Calculated properties

compound; case; functional; remark; E_seg at the most favorable segregation site, relative to a substitutional site in bulk W (negative if bound) [eV]
Al at the Σ5 (310)[001] symmetric tilt grain boundary in bcc W; one solute atom per 0.79 nm²; DFT (PBEsol); the same calculation in r2SCAN missed its lab check; -0.36